[LDA] (010) orthorhombic La₂HgPbSi₂ surface (space group Imm2), slab thickness = 9.1 Å: electron work function = 3.41 eV
[SCAN] triclinic In₂AlGaS₆ (space group P1): calculated energy band gap = 1.91 eV
[SevenNet-0 (machine-learned potential)] monoclinic Pt₆CoPdSi₈ (space group Pm): G_VRH = 32.39 GPa, isotropic Young's modulus in the Voigt–Reuss–Hill (VRH) scheme = 91.08 GPa, highest Γ-point phonon frequency of the simulation cell = 356.5 cm-1, Pt₃PdSi₄–Pt₃CoSi₄ mixing energy (P21/m endmembers as reference) = 1.471 meV per atom, ν (Hill average) = 0.406, longitudinal sound speed in the polycrystalline material = 4.334 km s⁻¹
[PBEsol] tetragonal tricopper silicide (Cu₃Si) (space group I4/mmm), (100) facet, slab thickness = 5.4 Å: DOS within ~0.2 eV of EF = 0.419 states/eV per atom
[HSE06@PBE] triclinic ordered Hf₀.₂₅Zr₀.₇₅S₂ (space group P1): calculated widest gap in the density of states around EF = 1.895 eV, calculated energy gap between occupied and unoccupied states = 1.895 eV
[r2SCAN] rhombohedral InGaSSe (space group R3m): harmonic mean of the directional hole effective masses = 0.329 m_e
[PBEsol] rhombohedral RhCo (space group R3̄m): net magnetization = 1.02 μB per atom
[r2SCAN+D3(BJ)] NaBH4 (space group P42/nmc), neutral Na vacancy, 24-atom cell, from the pure elements (remark: doubtful: it includes the strain energy of another functional's geometry): defect formation enthalpy ΔHf = 4.73 eV
[PBEsol] cubic Eu₃Sb₅O₁₂ (space group I4̄3m), Oᵢ× center, calculated in a cell of 40 atoms: total magnetic moment per cell = 36 μ_B, highest spin magnetic moment among all atomic sites = 6.013 μ_B
[PBE] (100) orthorhombic ordered Hf₀.₅Zr₀.₅O₂ surface (space group Cmmm), slab thickness = 10.4 Å: ⟨dNN⟩ = 2.035 angstrom, film thickness t from the outermost nuclear positions = 9.496 angstrom, minimum interatomic distance = 1.979 angstrom
[SevenNet-l3i5+D3(BJ) (machine-learned potential)] monoclinic magnesium titanate (MgTiO₃) (space group C2/m): E_form = -2.97 eV/atom; vs experiment: MgTiO3 (geikielite, rhombohedral, R-3): formation enthalpy = -1573 kJ/mol (298 K)
[PBE] CrMo3FeCoB4 (space group Pm): volume per atom = 10.0 Å^3/atom
[r2SCAN] diamond-cubic Ge (space group Fd-3m), (111) surface, 16.4 Å film, hydrogen-capped (remark: doubtful: it includes the strain energy of another functional's geometry): surface energy γ relative to the bulk crystal and gas-phase H₂ = 0.311 J/m2
[r2SCAN] tetragonal MoSiC₂ (space group P4̄m2), B_C center, 6.25% B substitution: lattice parameter a = 3.143 angstrom, cell parameter along the c axis = 4.796 angstrom, average of the 4 shortest interatomic distances from the doping site = 2.070 angstrom, relative change in volume per atom = 0.804 %
[PBE] monoclinic calcium metavanadate (CaV₂O₆) (space group C2/m), Hᵢ× center, calculated in a cell of 27 atoms: total magnetic moment per cell = 1 μ_B, highest spin magnetic moment among all atomic sites = 0.847 μ_B
[PBE] tetragonal platinum dialuminide (PtAl₂) (space group I4/mcm): lattice parameter a = 6.084 angstrom, cell parameter along the c axis = 5.330 angstrom, calculated density = 8.385 g cm⁻³, ⟨dNN⟩ = 2.647 angstrom, minimum interatomic distance = 2.647 angstrom; vs experiment: PtAl2 (Fm-3m): density = 7.963 g/cm³ (X-ray)